Computed values

Q: What does RPBE-D3//r2SCAN+rVV10 give for NH2 adsorbed on hydroxylated β-Ga2O3(010), with 5.8 terminal OH and 5.8 bridging OH per nm² (coverage 0.73 per nm², intact) (remark: not checked against measurements)?
A: The adsorption energy (negative if bound) is -0.70 eV.